First-principles data

PET-OMat-S (machine-learned potential) predicts that LiCaN (Pnma) (+2% biaxial strain in the (001) plane) has a strain energy per atom of 4.812 meV/atom and a mean in-plane stress σ_∥ (positive = tensile) of 2.640 GPa.

MEAM (force field) predicts that hcp Cu (P6_3/mmc, #194) (+0.75% biaxial strain in the (10-10) plane) has a strain energy per atom of 0.922 meV/atom and a mean in-plane stress σ_∥ (positive = tensile) of 1.652 GPa.

DFT (PBEsol) predicts that cubic AlP (-3% biaxial strain in the (110) plane) has a strain energy per atom of 20.19 meV/atom and a mean in-plane stress σ_∥ (positive = tensile) of -5.268 GPa.

DFT (PBE) predicts that zinc-blende CdTe (F-43m) (+0.5% uniaxial strain along [111]) has a strain energy per atom of 0.135 meV/atom and a stress along the uniaxial loading direction (positive for tension) of 0.232 GPa.

PET-OMAD-S (machine-learned potential) gives RuNiGaAl (P4mm, #99) (-3% biaxial strain in the (001) plane) a strain energy per atom of 22.60 meV/atom and a mean in-plane stress σ_∥ (positive = tensile) of -9.592 GPa.

DFT-LDA gives ZnSiN2 (R3m) (-2.4% biaxial strain in the (0001) plane) a strain energy per atom of 16.32 meV/atom and a mean in-plane stress σ_∥ (positive = tensile) of -11.03 GPa.

PET-MAD-S 1.6 (machine-learned potential) predicts that InGaAsSb (Pm) (-4.5% biaxial strain in the (010) plane, other dimensions held) has a strain energy per atom of 49.76 meV/atom and a mean in-plane stress σ_∥ (positive = tensile) of -6.827 GPa.

DFT-LDA predicts that Pb3SnS4 (P4/mmm, #123) (+2.4% biaxial strain in the (110) plane) has a strain energy per atom of 13.46 meV/atom and a mean in-plane stress σ_∥ (positive = tensile) of 3.525 GPa.